Calculated properties

Crystal, Symmetry, Case, Theory, Farthest excursion of the struck atom (after a recoil of 11.9 eV) [Å], Farthest excursion of the struck atom (after a recoil of 14.3 eV) [Å], Farthest excursion of the struck atom (after a recoil of 17.2 eV) [Å], Farthest excursion of the struck atom (after a recoil of 20.6 eV) [Å], Farthest excursion of the struck atom (after a recoil of 24.8 eV) [Å], Farthest excursion of the struck atom (after a recoil of 29.7 eV) [Å]
GaN, P63mc, "recoiling N atom, wurtzite structure, bonded to 4 Ga, 192-atom cell at 0 K, kicked about 3° off [000-1], 3° from pointing at a bonded neighbour, on a line that passes 0.1 Å from the Ga atom 1.9 Å ahead", r2SCAN molecular dynamics, 1.45, 1.53, 1.61, 1.68, 1.75, 1.81